Task: estimate the HSEsol result for InHF2 (P4/mmm, tetragonal) (in the unit cell of ScHF2).
Answer: computed energy gap 2.47 eV